Calculations on the aqueous oxidation of the Si-H bond of Si(SiH3)3-H (a cluster model of silicon) by HOCl (3 further explicit waters, etchant at 1 mol/L, one-step oxidation) with ωB97M-V/SMD//B3LYP-D4 (remark: this method missed its lab check) yield an electronic energy of the transition state relative to the separated reactants (Si-O forms, H-O forms, Si-H breaks, O-Cl breaks and H transfer) of 97.0 kJ/mol.
With ωB97M-V/SMD//B3LYP-D4, we obtain for the Ge(GeH3)3-H + H2SO5 reaction (Ge–H oxidation, aqueous, Ge cluster model) (extra explicit H2O: 3, etchant: 1 M and preassociated, oxidation: single-step) (remark: this method missed its lab check; probably too high, as this functional overestimates saddles with a long O-O bond) an electronic energy of the transition state relative to the separated reactants (Ge-O forms, H-O forms, Ge-H breaks and O-O breaks) of 70.2 kJ/mol.
Calculations on the Si-O bond-breaking step in wet etching of low-k OSG (modeled by the Si(CH3)2(OH)-OSi(OH)3 cluster) by HF plus H3O⁺ in water (direct mechanism with no adduct intermediate, 3 additional explicit waters, preformed etchant complex at 1 mol/L) with ωB97M-V/SMD//B3LYP-D4 (remark: this method missed its lab check) yield an electronic energy of the transition state relative to the separated reactants (Si-F forms, Si-O breaks and 3 H transfers) of 8.8 kJ/mol.